Computed values

ScAl2GaO6 (R3), Sn substituting for Al (site 2 of 2), 1 in 8 | MACE-MPA-0 (machine-learned potential) | substitution energy: 4.34 eV
WPt2 (Immm), Bi substituting for W, 1 in 9 | hybrid DFT (HSE06) | substitution energy: 2.22 eV
kesterite Cu2ZnSnS4, Co_Zn, on 1 of 4 sublattice sites | hybrid DFT (HSE06) (remark: doubtful: it includes the strain energy of another functional's geometry) | substitution energy: -0.02 eV
Fe3Co5 (P4mm), Ni_Co (site 1 of 5), on 1 of 20 sublattice sites | r2SCAN+rVV10 (remark: doubtful: it includes the strain energy of another functional's geometry) | substitution energy: 0.27 eV
Chevrel-phase Mo3S4, Cr_Mo, on 1 of 12 sublattice sites | hybrid DFT (HSE06) (remark: doubtful: it includes the strain energy of another functional's geometry) | substitution energy: 1.35 eV
CaRhGe2 (C2/m), Cu substituting for Rh, 1 in 8 | DFT (r2SCAN) | substitution energy: 1.05 eV
Zr3V2C5 (R-3m), Hf substituting for Zr (site 2 of 2), 1 in 12 | DFT-PBEsol (remark: doubtful: the cell isn't fully relaxed) | substitution energy: -0.22 eV
BaTiO3 (C222_1), Pd_Ti (site 1 of 2), on 1 of 6 sublattice sites | hybrid DFT (HSE06) (remark: doubtful: it includes the strain energy of another functional's geometry) | substitution energy: 9.21 eV
4Ha-NbSe2, P_Se (site 1 of 4), on 1 of 24 sublattice sites | TM (remark: doubtful: it includes the strain energy of another functional's geometry) | substitution energy: 1.47 eV
Sr3Lu4O9 (R3), Ti_Lu (site 3 of 4), on 1 of 8 sublattice sites | DFT-PBEsol | substitution energy: 2.20 eV
YSc4In3N8 (C2/m), P substituting for N (next to 2 In, 2 Sc and 2 Y), 1 in 16 | SevenNet-0 (machine-learned potential) | substitution energy: 2.75 eV
MgSc2Au4Al (R-3m), In_Mg, on 1 of 4 sublattice sites | hybrid DFT (HSE06) (remark: doubtful: it includes the strain energy of another functional's geometry) | substitution energy: 0.27 eV